crystal  case  functional  remark  result
tetragonal (P42/nmc) Hf0.5Zr0.5O2 with V on 6.25% of the cation sites and N on 3.12% of the anion sites  stress-free, one quasi-random Hf15Zr15V2O62N2 cell  r2SCAN+rVV10  -  V effective coordination number 3.9; average bond length of V 1.782 Å; Hf effective coordination number 6.3; average bond length of Hf 2.122 Å; Zr effective coordination number 6.6; average bond length of Zr 2.146 Å
amorphous Al2O3 surface bearing 7.2 OH groups per nm²  TiCl4 adsorbed, 1.11 nm² supercell  transition-state theory on optB88-vdW//r2SCAN+rVV10  not checked against measurements; one patch of a glass that a learned potential made; the slab has a lower form  Arrhenius desorption activation energy of the intact molecule at 250 °C 1.40 eV; log10(k_des/s⁻¹) for molecular desorption at 150 °C 1.1; log10(k_des/s⁻¹) for molecular desorption at 250 °C 4.3; log10(k_des/s⁻¹) for molecular desorption at 350 °C 6.5; log10(k_des/s⁻¹) for molecular desorption at 450 °C 8.0